DFT results

PET-MAD-S 1.6+D3(BJ) (machine-learned potential) predicts that Sr2SiGeF2 (Cm) has an alloy formation enthalpy from the R-3m parent compounds SrGeF and SrSiF of 3.753 meV per atom. HSEsol predicts that Sr4SiGe3F4 (Pm) (remark: doubtful: it includes the strain energy of another functional's geometry) has an alloy formation enthalpy from the R-3m parent compounds SrGeF and SrSiF of 1.570 meV per atom.